DFT results

crystal	functional	heat of formation [eV/atom]	experiment
β-LiAl	PET-OMAD-S (machine-learned potential)	-0.2	formation enthalpy -48.1 kJ/mol (298 K)